Calculated properties

r²SCAN gives Ru3Ni3Ge2Si in #189 a heat of formation of -0.32 eV/atom.
rVV10 predicts that CdYAl4 in #71 (remark: doubtful: it includes the strain energy of another functional's geometry) has a heat of formation of -0.18 eV/atom.
r²SCAN predicts that CaCoSn in #129 has a heat of formation of -0.32 eV/atom.
GGA-PBEsol gives LaPtSbO6 in #149 a heat of formation of -1.89 eV/atom.